DFT results

- adsorbed CH3CCHCCH2 on Al/Ir-terminated IrAl(110): rev-vdW-DF2 (remark: this method missed its lab check) formation energy relative to CH4(g) and H2(g) 4.75 eV
- cyclo-CH2CH2CH2CH2CH2CH2CH2CH adsorption structure on Ru(0001): RPBE//rev-vdW-DF2 (remark: the same calculation in rev-vdW-DF2 missed its lab check) formation energy relative to CH4(g) and H2(g) 8.18 eV
- Mo(cyclo[CCHCHCHCH])Cp adsorbed on Mo(110): rev-vdW-DF2 (remark: this method missed its lab check) ΔEf (vs. Mo(s), CH4(g), H2(g)) 8.36 eV
- PF2_ads on cobalt (0001): RPBE//rev-vdW-DF2 (remark: the same calculation in rev-vdW-DF2 missed its lab check) formation energy referenced to gas-phase HF, PH3 and H2 -1.44 eV
- adsorbed CH2CC on Al/Co-terminated CoAl(110): rev-vdW-DF2 (remark: this method missed its lab check) formation energy relative to CH4(g) and H2(g) 3.62 eV
- O-site N dopant in amorphous InGaZnO (In/Ga/Zn = 3/1/2), O site with Ga–O = 1.80 Å and In–O = 2.07, 2.24 Å before defect formation, EF = E_CBM, chemical potentials from ½N2 and ½O2: HISS (remark: a learned potential made the glass; not checked against measurements, and a related check on crystals missed; a single hole may be bound too weakly; one site in one model) E_form, charge state 0 4.71 eV
- SiCl2I adsorbed on the (131) surface of C54-phase TiSi2 with mixed Si/Ti termination (lattice parameters a < b < c): optB88-vdW//rev-vdW-DF2 (remark: the same calculation in rev-vdW-DF2 missed its lab check) ΔE_form (ref. HCl(g), SiH4(g), HI(g), H2(g)) -4.80 eV
- CHCHCO_ads on rhodium (111): optB88-vdW//rev-vdW-DF2 (remark: the same calculation in rev-vdW-DF2 missed its lab check) formation energy referenced to gas-phase CH4, H2O and H2 3.27 eV
- molecular O2 at an interstitial site in a-In-Zn-O (In:Zn atomic ratio 1:2), at a site beside a void where it rests at charge 0 as a triplet O2 molecule, with O bonded to In at 2.52 Å, In at 2.55 Å, and O bonded to Zn at 2.49 Å, Fermi level at the conduction band minimum, against O2 gas: HSE06 hybrid DFT (remark: a learned potential made the glass; not checked against measurements, and a related check on crystals missed; without dispersion; one site in one model) E_form, charge state 0 1.78 eV, E_form, charge state -1 1.00 eV
- peroxide defect formed by hole self-trapping (charge state +2) in amorphous In-Ga-Zn-O (In:Ga:Zn = 1:3:6), on atoms within a few Å of an O site at the top of the valence band, originally bonded to Zn at 1.95 Å, Zn at 1.96 Å, Zn at 2.04 Å, Zn at 2.06 Å, Fermi level at the conduction band minimum, against the perfect film: r2SCAN meta-GGA (remark: a learned potential made the glass; not checked against measurements, and a related check on crystals missed; one site in one model; the holes would rather be in the valence band) E_form, charge state +2 3.89 eV
- amorphous indium gallium oxide (2:1 In:Ga) with one O replaced by Cl, O site with bonds to Ga (1.86, 1.94 Å) and In (2.26 Å) before defect formation, εF at the CBM, μ = ½E(Cl2) and ½E(O2): DD-PBE0 (remark: a learned potential made the glass; not checked against measurements; one site in one model) E_form, charge state +1 1.96 eV
- N on O's site in amorphous InGaZnO4, at an O site originally bonded to Ga at 1.89 Å, Zn at 2.07 Å, In at 2.13 Å, Zn at 2.15 Å, Fermi level at the conduction band minimum, against ½N2 and ½O2: HSE06 hybrid DFT (remark: a learned potential made the glass; not checked against measurements, and a related check on crystals missed; one site in one model) E_form, charge state +1 5.31 eV, E_form, charge state -1 4.04 eV
- adsorbed NbH3 on Si-terminated NbSi2(10-12): optB88-vdW//rev-vdW-DF2 (remark: the same calculation in rev-vdW-DF2 missed its lab check; the surface itself rearranges) formation energy from bulk Nb and gaseous H2 -0.62 eV
- TaH(CH3)3Cl adsorbed on Al-terminated Al3Ta(110): r²SCAN+rVV10//rev-vdW-DF2 (remark: the same calculation in rev-vdW-DF2 missed its lab check) energy of formation from Ta(s), CH4(g), HCl(g) and H2(g) -0.17 eV
- SiClN(CH3)2 adsorbed on Si-terminated tetragonal WSi2(112): rev-vdW-DF2 (remark: this method missed its lab check) formation energy referenced to gas-phase CH4, NH3, SiH4, HCl and H2 -0.57 eV
- F on O's site in amorphous In-Ga-Zn oxide (In:Ga:Zn = 1:4:1), mean over sites, Fermi level at the conduction band minimum, against ½F2 and ½O2: r2SCAN meta-GGA (remark: a learned potential made the glass; not checked against measurements; some of its traps are shallow in r2SCAN, and may ionise in a larger cell) E_form, charge state -1 0.68 eV
- Si(CH3)(N(C(CH3)(NCH3))(CH3)) adsorbed on Ir(111): rev-vdW-DF2 (remark: this method missed its lab check) ΔE_form (ref. CH4(g), NH3(g), SiH4(g), H2(g)) 0.93 eV
- O-site Cl dopant in amorphous InGaZnO (In/Ga/Zn = 10/1/1), at an O site originally bonded to In at 2.08 Å, Zn at 2.09 Å, In at 2.11 Å, In at 2.52 Å, Fermi level at the conduction band minimum, against ½Cl2 and ½O2: HSE06 (relaxed in HSE06) (remark: a learned potential made the glass; not checked against measurements; one site in one model; may include the glass's own relaxation; includes a lasting rearrangement of the glass) E_form, charge state -1 3.79 eV
- H interstitial near the o-Hf0.5Zr0.5O2(100)/a-SiO2 interface, 2.8 Å into the amorphous SiO2 from interface 2, bonded to 1 O at charge +1, bonded to 1 Si + 1 Zr at charge -1, Fermi level at the VBM of orthorhombic Hf0.5Zr0.5O2, against H2 molecules: r2SCAN meta-GGA (remark: one site in one model; its depth differs with its charge; not checked against measurements) E_form(q = +1) -1.98 eV, E_form(q = -1) 3.79 eV
- CH3CH2CHC adsorbed on Si-terminated TiSi(210) (axes b < c < a): RPBE//rev-vdW-DF2 (remark: the same calculation in rev-vdW-DF2 missed its lab check) formation energy relative to CH4(g) and H2(g) 4.58 eV
- CH3NC(CH3)NCH_ads on nickel (111): r²SCAN+rVV10//rev-vdW-DF2 (remark: the same calculation in rev-vdW-DF2 missed its lab check) formation energy referenced to gas-phase CH4, NH3 and H2 4.48 eV
- amorphous indium zinc oxide (1:3 In:Zn) with one O replaced by Cl, site: O, original bonds: Zn 1.92/1.96/1.99/2.02 Å, Fermi level: CBM, reference states: ½Cl2 and ½O2: r2SCAN meta-GGA (remark: a learned potential made the glass; not checked against measurements; one site in one model; includes a lasting rearrangement of the glass) E_form, charge state +1 0.25 eV
- amorphous Zr61Ni39 with one zirconium atom removed, average over sites: r2SCAN meta-GGA (remark: not checked against measurements; a learned potential made the glass; only 2 sites gave a value; sites were chosen for an easy hop of the host's atom) formation energy referenced to bulk Zr 2.94 eV
- an O vacancy holding one H in amorphous In-Zn oxide (In:Zn = 2:1), mean over 3 sites with 2 In + 2 Zn around the site, Fermi level at the conduction band minimum, against ½O2 and ½H2: HSE06 hybrid DFT (remark: a learned potential made the glass; not checked against measurements; some of its traps are shallow in r2SCAN, and may ionise in a larger cell) E_form, charge state -1 5.63 eV